First-principles data

## amorphous InGaZnO4 (cooled at 3 K/ps), O atom (bonded to 1 Ga and 2 Zn; 3.83 Å from the defect) at interstitial H (charge -1; as a hydroxyl; nearest metals Zn at 2.5 Å, Ga at 2.7 Å, Ga at 2.8 Å, Zn at 2.8 Å and In at 2.9 Å)
HSE06 on r2SCAN geometries results
remark: such values missed their lab check; a learned potential made the glass; metals trap two of the electrons, and in HSE06 such forms are almost never as stable as charge +1
C_Q (e²qQ/h) of ¹⁷O: 5.21 MHz